{"compound": "Si(001) + 1 B + 1 Cl + 3 H − 1 Si (structure 991321)", "method": "r2SCAN meta-GGA", "E_rel (start = 0) [eV]": -4.03}